Computed values

| Compound | Symmetry | System | Functional | Remark | Result |
|---|---|---|---|---|---|
| Sr4MoAlO8 | Cmmm | neutral oxygen-site vacancy (next to 1 Mo), 28-atom supercell, elemental reference states | DFT-PBEsol | - | E_form 5.87 eV |
| TaNb2Rh3 | P4/mmm | - | OFR2 | - | electronic DOS in a window of about ±0.4 eV centered on the Fermi energy 0.817 states/eV per atom |
| Pt6Pd5Ga | Immm | - | PET-OMat-S (machine-learned potential) | - | B_0 200 GPa |
| GeBi2S2Te2 | R3m | - | DFT-r2SCAN | - | orientationally averaged effective hole mass (harmonic average) 0.819 m_0 |
| Fe3RuP4 | C2 | - | DFT-PBEsol | - | ρ_calc 6.925 g/cm^3; mean NN distance 2.255 Å; a-axis length 5.691 Å; lattice parameter b 6.419 Å; unit-cell edge length c 5.693 Å; lattice parameter β (conventional cell) 115.2 degrees |
| MoRu4Al3 | I4/mmm | copper dopant on a ruthenium site, on 1 of 16 sublattice sites | SG4 | - | electronic DOS in a window of about ±0.4 eV centered on the Fermi energy 0.367 states/eV per atom |
| YbPdIr | Imma | - | DFT-r2SCAN | doubtful: two programs disagree under PBEsol | heat of formation -0.82 eV per atom |
| SrCaZn2Sn2(11-20) surface | P3m1 | 7.0 Å thick layer | PET-OMAD-S (machine-learned potential) | - | surface energy γ 0.78 J/m² |